When a substitutional H on an O site in amorphous indium lanthanum oxide (In/La = 5/1) is calculated with HSE (remark: a learned potential made the glass; not checked against measurements; leaves out levels buried in the valence band; some of its traps are shallow in r2SCAN, and may ionise in a larger cell), the standard deviation across sites of the occupied Kohn–Sham defect state energy, in the -1 charge state is 0.51 eV.
When a Rh atom occupying a Si lattice site in titanium monosilicide (Pnma, no. 62) is calculated with PBEsol on r2SCAN geometries (remark: not checked against measurements), the solution energy of Rh relative to bulk Rh and bulk Si is 1.19 eV.
We ran HSE06 ΔSCF on r2SCAN+rVV10 geometries on a surface O atom (bonded to H and Si, and to B of the adsorbate; donating an H bond to O; 0.1 Å below the adsorbate-free surface's top heavy atom) beside intact adsorbed BI3 on α-cristobalite SiO2(101) surface with 4.9 single silanol groups per nm² (0.61 nm⁻² coverage) (remark: its lab check passed, but had no case like this) and found that its O 1s BE (vs. E_vac of the adsorbate-free surface, one-point calibration to experiment) is 540.28 eV and its O 1s binding energy shift relative to the substrate peak is 2.33 eV.
When an O atom (bonded to 1 Ga and 2 Zn; 3.11 Å from the defect) at an O vacancy holding one H (charge +1; as H on metal; the missing O was bonded to 1 Ga and 2 Zn; nearest metals Ga at 1.7 Å, Zn at 2.0 Å, Zn at 2.2 Å, Zn at 2.9 Å and Zn at 3.8 Å) in gallium zinc oxide (amorphous, 1 Ga per 1 Zn) is calculated with LAK on r2SCAN geometries (remark: such values missed their lab check; a learned potential made the glass), the ¹⁷O QCC (C_Q) is 3.35 MHz.
We ran HSE06 on r2SCAN geometries on a Zn atom (neighbours O at 1.85, 1.87 and 2.02 Å; nearest metal Zn at 2.75 Å; 2.18 Å from the defect) at an O vacancy (charge +2; the missing O was bonded to 3 Zn; nearest metals Zn at 2.1 Å, Zn at 2.2 Å, Zn at 2.8 Å, Zn at 2.8 Å and Zn at 3.2 Å) in indium zinc oxide (amorphous, 1 In per 2 Zn) (remark: such values missed their lab check; a learned potential made the glass; the sign means little, as η is near 1) and found that its ⁶⁷Zn C_Q is 45.2 MHz and its asymmetry ηQ of the quadrupole coupling tensor is 0.94.
When the reaction AlH3(N(CH3)3)* → AlH3* + N(CH3)3* on Mo(110) precovered with 3.6 N(CH3)2 per nm² (1.12 nm² surface supercell) is calculated with r2SCAN+rVV10//rev-vdW-DF2 (remark: the same calculation in rev-vdW-DF2 missed its lab check on clean surfaces' barriers; the layer rearranges into a higher form than its reference, and a lower one may exist; no saddle, and the path may rise further), the peak energy of the proposed reaction pathway with respect to the gaseous reactant is -0.82 eV.
We ran PBE0-D3(BJ) on r2SCAN+rVV10 geometries on one NH3 molecule in amorphous phase of GeSe2 (lowest-energy site in one cell, centered 2.62 Å from the nearest atom of the pristine glass, shortest contact N–Ge 2.25 Å) (remark: not checked against measurements; a learned potential made the glass) and found that its insertion energy (from the gas phase, negative when bound) is -0.57 eV.
We ran r2SCAN with a full core hole on an O atom (neighbours In at 2.08 Å (which has 6 O), In at 2.12 Å (6 O), In at 2.19 Å (6 O)) in indium gallium oxide (amorphous, 2 In per 1 Ga) (quenched structure 8, no defects, broadening of 1 eV, energy axis shifted so the ZnO peak matches experiment) (remark: not checked against measurements; a learned potential made the glass) and found that its O K-edge σ_abs at peak 1 of 3 is 1.02 Mb, its σ_peak (O K-edge, 2nd of 3 peaks) is 0.84 Mb and its maximum cross-section of the 3rd of 3 peaks in the O K-edge absorption spectrum is 0.41 Mb.
We ran r2SCAN ΔSCF on r2SCAN+rVV10 geometries on an F atom (in C4HF6; bonded to C; F-C 1.36 Å; one of 3 alike) of reacted hexafluorobutadiene (turned into C4HF6 (with H from the slab, on Hf and O)) on surface-hydroxylated m-HfO2(001) (7.6 OH_br/nm²) (0.95 nm⁻² coverage) (remark: not checked against measurements; other products may be lower) and found that its F 1s CLS relative to gas-phase C4F6 (F bonded to C, averaged over 6 atoms) is -1.70 eV, its initial-state part of the F 1s BE shift, referenced to F bonded to C in gaseous C4F6, mean over 6 such atoms is -0.51 eV and its screening contribution to the F 1s CLS with respect to F bonded to C in C4F6(g), averaged over 6 such reference atoms is -1.19 eV.
We ran HSE06 ΔSCF on r2SCAN+rVV10 geometries on a surface Ga atom (bonded to 5 O; 1.7 Å below the adsorbate-free surface's top heavy atom) beside reacted TaCl5 (split into Cl4Ta (on Ga and O) and Cl (on Ga)) on bare β-Ga2O3(010) (coverage 0.73 per nm²) (remark: its lab check passed, but had no case like this; the surface is metastable, as it has a lower form; its calibration, in a metal, may not carry over; other products may be lower) and found that its Ga 2p3/2 BE (vs. E_vac of the adsorbate-free surface, one-point calibration to experiment) is 1123.66 eV.
We ran transition-state theory on HSE06-D3(BJ)//r2SCAN+rVV10 on the reaction GaCH3(g) + H* → GaH(CH3)* (insertion in a surface bond) at a surface N atom on InN(000-1) surface with hydrogen adatoms (fractional H surface coverage 0.75, slab supercell with 1.30 nm² surface area per side) (remark: not checked against measurements) and found that its log10 of the number of barrier crossings per second per free site from the gas at 1 Torr, 550 °C is 4.4, its log10 of the number of barrier crossings per second per free site from the gas at 1 Torr, 700 °C is 4.1, its log k (base 10, s⁻¹) referenced to the adsorbed state, T = 400 °C is 4.2, its log k (base 10, s⁻¹) referenced to the adsorbed state, T = 550 °C is 5.8 and its log k (base 10, s⁻¹) referenced to the adsorbed state, T = 700 °C is 7.0.
We ran r2SCAN+rVV10//rev-vdW-DF2 on the reaction Ru(cymene)(tmm)* + O* → Ru(cyclo[C(C(CH3)2)CHCHC(CH3)CHCH])(tmm)* + OH* on Ru(0001) precovered with 5.0 O per nm² (1.59 nm² cell, cymene: p-cymene, tmm: trimethylenemethane) (remark: the same calculation in rev-vdW-DF2 missed its lab check on clean surfaces' barriers; the clean surface's cell may differ in width; the clean surface's value is doubtful) and found that its ETS(covered) − ETS(clean), both relative to the gas phase is 1.23 eV.
We ran HSE06 ΔSCF on an O atom (bonded to 1 Si at 1.59 Å and 1 Hf at 2.03 Å with an angle of 119°; 2.6 Å from the defect's centre; 1.1 Å into the amorphous SiO2 from the interface) at an O vacancy with added N (charge +1; 0.6 Å into the orthorhombic Hf0.5Zr0.5O2 from the interface) in a stack of (100)-oriented orthorhombic Hf0.5Zr0.5O2 on amorphous SiO2 (remark: atoms' shifts narrowly missed their lab check; one small model of the interface; the alloy is an ordered stand-in; includes a wider rearrangement of the stack; includes this model's interface dipole) and found that its O 1s CLS referenced to the mean line inside the orthorhombic Hf0.5Zr0.5O2 without the defect is 0.30 eV.
We ran r²SCAN on interstitial H in CaF2 (Fm-3m) (charge -1, Oh symmetry, atom: the defect's H, with 8 F and 4 Ca as neighbours) and found that its on-site force constant along the stiffest axis (all other atoms fixed) is 3.31 eV/Å², its on-site IFC (intermediate axis, other atoms fixed) is 3.24 eV/Å², its minimum principal value of the onsite force-constant tensor Φii (all other atoms clamped) is 3.20 eV/Å² and its ΔZPE (H − D, harmonic approximation) is 50 meV.
When an interstitial Cu atom in orthorhombic lead zirconate (at the chemical-potential limit giving the lowest formation energy, Δμ(Cu) = 0 eV (elemental reference)) is calculated with r2SCAN with HSE06 band edges (remark: a lower state may be missing; not checked against measurements), the defect formation energy of the +3 charge state for EF at the valence band edge is -2.90 eV, the defect formation energy of the +2 charge state for EF at the valence band edge is -2.03 eV, the defect formation energy of the +1 charge state for EF at the valence band edge is -0.63 eV, the defect formation energy of the 0 charge state for EF at the valence band edge is 3.11 eV, the defect formation energy of the -1 charge state for EF at the valence band edge is 6.20 eV and the defect formation enthalpy with the Fermi energy at midgap is 1.30 eV.
We ran r2SCAN+rVV10 on r2SCAN geometries on a single Co impurity atom in glassy SiOₓ with x = 1.5 (total cell charge 0, mean over cells of the lowest-energy site) (remark: not checked against measurements; the glass is a bond-switching model) and found that its solution energy relative to bulk Co is 2.14 eV and its E_sol vs. isolated Co atom is -2.75 eV.